DFT results

crystal & symmetry & case & theory & remark & result \\
\hline
metallic rhodium (Rh) & Fm$\bar{3}$m, No. 225 & boron interstitial migration & PBEsol on rescaled r2SCAN geometries & the same calculation in r2SCAN missed its lab check on diffusivities & migration energy for three-dimensional diffusion excluding zero-point energy 2.34 eV; 3D diffusion barrier with r2SCAN zero-point correction 2.31 eV \\
VN & P-6m2 & H migration by the interstitial mechanism & DFT-r2SCAN & not checked against measurements & migration energy for three-dimensional diffusion excluding zero-point energy 1.81 eV; 3D migration energy barrier E$_m$ with zero-point correction 1.83 eV \\
trinickel aluminide (Ni$_3$Al) & Pm$\bar{3}$m, No. 221 & chlorine interstitial migration & PBEsol on rescaled r2SCAN geometries & not checked against measurements; run without spin, though r2SCAN would give the crystal moments; the small cell strains the interstitial, raising its energy; the small cell strains the saddle, raising its energy & migration energy for three-dimensional diffusion excluding zero-point energy 1.35 eV; 3D diffusion barrier with r2SCAN zero-point correction 1.32 eV \\
titanium monoaluminide (TiAl) & P4/mmm, No. 123 & nitrogen interstitial migration & PBEsol on rescaled r2SCAN geometries & not checked against measurements; run without spin, though r2SCAN would give the crystal moments; reaching this path from the most stable site may cost more & migration energy for three-dimensional diffusion excluding zero-point energy 2.56 eV; 3D diffusion barrier with r2SCAN zero-point correction 2.53 eV \\
nickel monoaluminide (NiAl) & Pm$\bar{3}$m, No. 221 & hydrogen interstitial migration & PBEsol on rescaled r2SCAN geometries & not checked against measurements & migration energy for three-dimensional diffusion excluding zero-point energy 0.56 eV; 3D diffusion barrier with r2SCAN zero-point correction 0.56 eV \\
iridium monosilicide (IrSi) & Pnma, No. 62 & hydrogen interstitial migration & r2SCAN+rVV10 on rescaled r2SCAN geometries & not checked against measurements & migration energy for three-dimensional diffusion excluding zero-point energy 0.48 eV; 3D diffusion barrier with r2SCAN zero-point correction 0.50 eV \\
dipalladium silicide (Pd$_2$Si) & P$\bar{6}$2m, No. 189 & hydrogen interstitial migration & PBEsol on rescaled r2SCAN geometries & not checked against measurements & migration energy for three-dimensional diffusion excluding zero-point energy 0.52 eV; 3D diffusion barrier with r2SCAN zero-point correction 0.52 eV \\
Ti & P63/mmc & C migration by the interstitial mechanism & r2SCAN+rVV10 on rescaled r2SCAN geometries & the same calculation in r2SCAN missed its lab check on diffusivities & migration energy for three-dimensional diffusion excluding zero-point energy 2.14 eV; 3D diffusion barrier with r2SCAN zero-point correction 2.10 eV \\
molybdenum (Mo) & Im$\bar{3}$m, No. 229 & nitrogen interstitial migration & DFT-r2SCAN & this method missed its lab check on diffusivities & migration energy for three-dimensional diffusion excluding zero-point energy 0.82 eV; 3D migration energy barrier E$_m$ with zero-point correction 0.81 eV \\
Cu & Fm-3m & He migration by the interstitial mechanism & PBEsol on rescaled r2SCAN geometries & not checked against measurements & migration energy for three-dimensional diffusion excluding zero-point energy 0.06 eV; 3D diffusion barrier with r2SCAN zero-point correction 0.04 eV \\
titanium(IV) carbide (TiC) & Fm$\bar{3}$m, No. 225 & hydrogen interstitial migration & PBEsol on rescaled r2SCAN geometries & not checked against measurements & migration energy for three-dimensional diffusion excluding zero-point energy 0.34 eV; 3D diffusion barrier with r2SCAN zero-point correction 0.13 eV \\
scandium trialuminide (Al$_3$Sc) & Pm$\bar{3}$m, No. 221 & helium interstitial migration & r2SCAN+rVV10 on rescaled r2SCAN geometries & not checked against measurements & migration energy for three-dimensional diffusion excluding zero-point energy 1.04 eV; 3D diffusion barrier with r2SCAN zero-point correction 1.03 eV \\